DFT results

compound; symmetry; case; method; result
Ca3Al2TiO8; P21; (100) facet, half a layer of O termination above 2 O; DFT (r2SCAN); outward displacement of the outermost O atoms relative to the slab centre -0.35 Å
SnVO2; R-3m; (01-12) facet, O termination above SnV; DFT (r2SCAN); outward displacement of the outermost O atoms relative to the slab centre -0.24 Å
C9H11Cd2NO13; P-1; (001) facet, H termination above 2 H (out of H2O), half a layer of H, O (out of H2O), O, HO and Cd; r2SCAN+rVV10; outward displacement of the outermost H atoms relative to the slab centre -0.29 Å
Ba2SiP2; P21/c; (010) facet, Ba termination above Ba and 2 P; r2SCAN+rVV10; outward displacement of the outermost Ba atoms relative to the slab centre -0.10 Å
La4Ni2Zn3; P2/m; (001) facet, Zn termination above La; DFT (r2SCAN); outward displacement of the outermost Zn atoms relative to the slab centre -0.23 Å
epsilon-NiIn; P6/mmm; (10-10) facet, half a layer of NiIn termination above In; DFT (r2SCAN); "outward displacement of the outermost Ni atoms relative to the slab centre -0.24 Å; outward displacement of the outermost In atoms relative to the slab centre 0.01 Å"
ordered La3IrTe0.5Se1.5; C2/m; (001) facet, half a layer of Te termination above La; r2SCAN+rVV10; outward displacement of the outermost Te atoms relative to the slab centre 0.18 Å
Ca2InRhO6; P21/c; (010) facet, O termination above O; DFT (r2SCAN); outward displacement of the outermost O atoms relative to the slab centre -0.17 Å
MoMnAs2; Pmn21; (010) facet, As termination above MoMn; DFT (r2SCAN); outward displacement of the outermost As atoms relative to the slab centre -0.03 Å
ErAsTe; Pnma; (102) facet, As termination above Te, Te, As and Er; DFT (r2SCAN); outward displacement of the outermost As atoms relative to the slab centre 0.08 Å
ThCr2B6; Immm; (121) facet, 2 B termination above CrB; DFT (r2SCAN); outward displacement of the outermost B atoms relative to the slab centre -0.12 Å
Sr3Hf2O7; Ccce; (010) facet, O termination above Sr; DFT (r2SCAN); outward displacement of the outermost O atoms relative to the slab centre -0.02 Å
anhydrite (calcium sulphate); Cmcm; (010) facet, 2 O termination above CaS; DFT (r2SCAN); outward displacement of the outermost O atoms relative to the slab centre -0.05 Å
La2CoIrO6; P21/c; (11-3) facet, O termination above 3 O; DFT (r2SCAN); outward displacement of the outermost O atoms relative to the slab centre -0.34 Å
Pd2ZrIn; Fm-3m; (111) facet, half a layer of In termination above Pd; DFT (r2SCAN); outward displacement of the outermost In atoms relative to the slab centre -0.17 Å
cesium tellurate; Pnma; (101) facet, 2 O termination above Cs; DFT (r2SCAN); outward displacement of the outermost O atoms relative to the slab centre -0.16 Å
Pb2NbO2(SeO3)2Cl; P21; (001) surface, ending in Cl over Pb and O; DFT (r2SCAN); outward displacement of the outermost Cl atoms relative to the slab centre -0.40 Å
SrAlNbO5; C2/c; (001) facet, half a layer of SrAlO termination above O; DFT (r2SCAN); "outward displacement of the outermost Sr atoms relative to the slab centre -0.50 Å; outward displacement of the outermost O atoms relative to the slab centre -0.23 Å; outward displacement of the outermost Al atoms relative to the slab centre -0.97 Å"
La2Cu2In; P4/mbm; (100) facet, La termination above Cu; DFT (r2SCAN); outward displacement of the outermost La atoms relative to the slab centre -0.18 Å
ScZrAu2Ga2; P-6m2; (0001) facet, half a layer of Sc termination above Au; DFT (r2SCAN); outward displacement of the outermost Sc atoms relative to the slab centre -0.41 Å
nickel bismuthide; Cmcm; (110) facet, Bi termination above Ni; DFT (r2SCAN); outward displacement of the outermost Bi atoms relative to the slab centre -0.04 Å
Pd3Tl2S2; R-3m; (0001) surface, ending in half a plane of Tl over S; DFT (r2SCAN); outward displacement of the outermost Tl atoms relative to the slab centre 0.17 Å
double perovskite Ca2FeSbO6; -; (010) facet, 2 O termination above Ca; r2SCAN+U; outward displacement of the outermost O atoms relative to the slab centre -0.19 Å
Pt2CuIn; P4/mmm; (111) surface, ending in Pt2CuIn over Pt2CuIn; DFT (r2SCAN); "outward displacement of the outermost Pt atoms relative to the slab centre -0.11 Å; outward displacement of the outermost Cu atoms relative to the slab centre -0.08 Å; outward displacement of the outermost In atoms relative to the slab centre 0.23 Å"
Sc6MoO12; R-3; (0001) facet, 3 O termination above 3 O and 3 Sc; DFT (r2SCAN); outward displacement of the outermost O atoms relative to the slab centre -0.04 Å
Mg2Ir5GaB2; P4/mbm; (100) facet, Ir termination above Mg; DFT (r2SCAN); outward displacement of the outermost Ir atoms relative to the slab centre -0.16 Å
LaScGa2Al2; P-3m1; (10-10) facet, GaAl termination above LaSc; DFT (r2SCAN); "outward displacement of the outermost Ga atoms relative to the slab centre 0.00 Å; outward displacement of the outermost Al atoms relative to the slab centre 0.09 Å"
BaLaBS4; P21/m; (001) facet, Ba termination above S; DFT (r2SCAN); outward displacement of the outermost Ba atoms relative to the slab centre -0.36 Å
beta1-Cu3Al; -; (111) facet, half a layer of Cu termination above Cu and Al; DFT (r2SCAN); outward displacement of the outermost Cu atoms relative to the slab centre -0.30 Å
Tb3NiSi2; Pnma; (101) surface, ending in Tb over Tb and TbSi; DFT (r2SCAN); outward displacement of the outermost Tb atoms relative to the slab centre -0.10 Å
LaNi2Al5; Immm; (103) facet, Ni termination above LaAl5; DFT (r2SCAN); outward displacement of the outermost Ni atoms relative to the slab centre -0.45 Å
open-framework silicon (Si24); -; (001) facet, Si termination above Si and Si; DFT (r2SCAN); outward displacement of the outermost Si atoms relative to the slab centre -0.10 Å